r2SCAN+rVV10 gives a surface Si atom (bonded to 3 Si, and to Ru of the adsorbate; 4.4 Å below the adsorbate-free surface's top heavy atom) beside reacted RuO4 (split into ORu (on Si) and 3 × O (on Si)) on Si(100)-(2×1), with one NH2 and one H on each dimer, and every NH2 on the same side of the row (coverage 0.85 per nm²) (remark: other products may be lower) a smallest bonded Si–Si distance of 2.25 angstrom, a length of the longest silicon–silicon bond of 2.39 angstrom and a Si(surface)-Ru(adsorbate) bond distance of 2.29 angstrom.